Computed values

Compound, Symmetry, Case, Functional, Result
ordered Sc0.6In0.4N, "C2/m, #12", uniaxially strained by -1.5% along [001], PBE, longest distance from N to its first shell of neighbours 2.345 Å; mean transverse strain 0.316 %
GaAlNP, Pmm2, -, PBE, longest distance from N to its first shell of neighbours 2.091 Å
NbWCN, "Pmm2, #25", ε_biax = -3% in the (010) plane, PBEsol, longest distance from N to its first shell of neighbours 2.183 Å; strain normal to the (010) plane 2.044 %
GeSi2N4, "Pm, #6", ε_biax = -1% in the (100) plane, PBEsol, longest distance from N to its first shell of neighbours 1.831 Å; strain normal to the (100) plane 0.781 %